Calculated properties

compound	symmetry	case	method	remark	result
monoclinic hafnia	-	F atom occupying an O lattice site, oxygen site having 3 hafnium neighbours, mean distance 2.08 Å, excess of spin-up over spin-down worth 1 μB at charge 0 and 0 μB at charge -1	HISS	a lower electronic state was found; the host also self-traps holes; such values missed their lab check	luminescence band width at 0 K for capture of a hole by the defect with charge -1 0.50 eV
a-SiO2 (4.1 OH/nm²)	-	C atom (in a molecule with no bond to the surface; bonded to 2 O and C) of intact adsorbed CF3COOH, adsorbate coverage of 0.69 per nm²	HSE06 ΔSCF on r2SCAN+rVV10 geometries	its lab check passed, but had no case like this; one small patch, and a learned potential made the glass; the surface is metastable, as it has a lower form	C 1s XPS binding energy referred to the vacuum level of the surface before adsorption and calibrated to a single measured peak 295.99 eV
amorphous InGaZnO4 of low density (5.24 g/cm³)	-	Ga atom (with a share of the trapped electrons; neighbours O at 1.88, 1.90 and 1.96 Å; nearest metal Zn at 2.51 Å; 1.62 Å from the defect) at an O vacancy (charge 0; the missing O was bonded to 2 In, 1 Ga and 1 Zn; nearest metals Ga at 1.6 Å, Zn at 1.7 Å, In at 2.5 Å, In at 3.2 Å and Ga at 3.8 Å)	LAK ΔSCF on r2SCAN geometries	not checked against measurements; a learned potential made the glass	Ga 2p XPS binding energy shift vs. the mean over Ga atoms in the defect-free film -0.68 eV
WZ Ga0.67Sc0.33N(0001) between (0001)-oriented titanium plates with no voltage across them	-	8 cation planes thick, ordered alloy with zigzag chains of the rarer cation, hcp Ti strained to fit the film, single domain, planes counted from the interface that the polarization points away from	r2SCAN+rVV10	not checked against measurements; an electrode reconstructed; an interface reacted	g(E_F) for cation layer 7 0.045 per eV per cation; g(E_F) for cation layer 8 0.14 per eV per cation
ruthenium	Fm-3m, No. 225	shear displacement of 1/6[11-2] across the (111) slip plane, biaxially compressed by 2% in the plane	r²SCAN	not checked against measurements	unstable stacking fault energy γ_usf with relaxation only normal to the slip plane 608 mJ/m²; u_max/u_slip on the γ-line, with relaxation only perpendicular to the slip plane 0.48; peak restoring shear stress from the GSFE curve, normal-only relaxation 13.02 GPa; generalised stacking fault energy at complete slip, with relaxation restricted to the normal direction -454 mJ/m²
hydrogen-passivated Si(100)-2×1 surface with one hydrogen atom on each dimer atom	-	etch step (*Si)2(*SiH)SiH + HCl(g) → (*Si)(*SiH)SiHCl + *SiH (HCl breaking the Si-Si back bond; doped with As; As in place of a subsurface Si, two bonds from the site), 1.18 nm² supercell	HSE06-D3(BJ)//r2SCAN+rVV10	a state is metallic, and so sensitive to the k-mesh; its electronic state is in doubt; its k-points omit Γ, so the gap may be too wide	calculated E_gap (thin slab, incl. surface states, before reaction) 0.00 eV
clean Mo(110)	-	ordered monolayer of the thiol C6H6S (R-SH → RS* + ½ H2, R = phenyl), packing density 4.09 molecules/nm², 2 per supercell	optB88-vdW on rev-vdW-DF2 geometries	this kind of calculation missed its lab check; such changes were mostly too negative; noisy by about 0.05 eV	work function change upon coating -1.69 eV
initially bare GaAs(110), after adsorbing 11.8 Cl per nm²	-	reaction HCl(g) → Cl(surface) + 1/2 H2(g), 1.35 nm² cell	HSE06//r2SCAN+rVV10	r2SCAN+rVV10 missed its lab check on metals; a rebuilt layer, which a real surface needn't reach	mean energy of reaction for building up this coverage from zero -0.44 eV
reaction of Si(NHSiH3)2(OH)-NHSiH3 (SiN cluster model) with liquid water to break the Si-N bond	-	direct reaction in pure water with 3 more waters included explicitly, no intermediate adduct	ωB97M-V/C-PCM//B3LYP-D4	this method missed its lab check; ωB97M-V's Si-N barriers are far below those from measured etch rates	overall free-energy barrier ΔG‡ (25 °C, largest climb from the reactants or any earlier minimum) 106.6 kJ/mol; log10 of the pseudo-first-order Eyring rate constant per bond in s⁻¹ at 25 °C in pure water -5.9